DFT-LDA gives an atomically thin sheet of cadmium(II) bromide (+1% in-plane uniaxial strain perpendicular to the shortest lattice vector) an energy relative to the unstrained cell of 0.399 meV/atom and a uniaxial stress, positive in tension of 0.282 N/m.

SG4 gives HgCdSTe (R3m) (+1% biaxial strain in the (0001) plane) an energy relative to the unstrained cell of 1.234 meV/atom and a mean in-plane stress, positive in tension of 0.739 GPa.

rVV10 predicts that SiBi<sub>4</sub>Se<sub>7</sub> (P-3m1) ((0001) plane strained biaxially by -1.5%) has an energy relative to the unstrained cell of 3.350 meV/atom and a mean in-plane stress, positive in tension of -1.280 GPa.

DFT (PBEsol) gives Y<sub>4</sub>Rh<sub>3</sub>Pt intermetallic (P4/mmm) ((110) plane strained biaxially by +2%) (remark: doubtful) an energy relative to the unstrained cell of 7.301 meV/atom.

r2SCAN-L gives cubic titanium(IV) sulfide (under uniaxial strain of -0.8% in the [001] direction) an energy relative to the unstrained cell of 0.316 meV/atom and a uniaxial stress, positive in tension of -0.490 GPa.

PET-MAD-S 1.6 (machine-learned potential) gives Sn<sub>7</sub>S<sub>6</sub>Se (R-3) ((11-20) plane strained biaxially by +1.5%) an energy relative to the unstrained cell of 1.863 meV/atom and a mean in-plane stress, positive in tension of 0.706 GPa.

SevenNet-l3i5 (machine-learned potential) predicts that TaNbWMo intermetallic (F-43m) ([001] axis strained by +2.25%, remaining dimensions unchanged) has an energy relative to the unstrained cell of 7.600 meV/atom and a uniaxial stress, positive in tension of 6.157 GPa.

CHGNet 0.3.0 (machine-learned potential) gives V<sub>5</sub>MnFe<sub>4</sub> intermetallic (P4/mmm) (+3% biaxial (001) strain at constant perpendicular cell length) an energy relative to the unstrained cell of 28.95 meV/atom and a mean in-plane stress, positive in tension of 10.92 GPa.

DFT (PBEsol) gives Hg3SSe2 (P3m1) (+1% uniaxial strain along [0001]) an energy relative to the unstrained cell of 0.520 meV/atom and a uniaxial stress, positive in tension of 0.619 GPa.

PET-MAD-S 1.6 (machine-learned potential) predicts that MoWO6 (P4mm) (-1% biaxial strain in the (001) plane) has an energy relative to the unstrained cell of 3.081 meV/atom and a mean in-plane stress, positive in tension of -3.529 GPa.

MACE-MPA-0 (machine-learned potential) predicts that Ir2Ni (P-3m1) (-0.75% biaxial strain in the (11-20) plane) has an energy relative to the unstrained cell of 2.783 meV/atom and a mean in-plane stress, positive in tension of -4.462 GPa.

MACE-MPA-0 (machine-learned potential) predicts that the palladium telluride Pd<sub>8</sub>Te (I4/mmm) ([110] axis strained by +2.25%, remaining dimensions unchanged) has an energy relative to the unstrained cell of 3.876 meV/atom and a uniaxial stress, positive in tension of 3.381 GPa.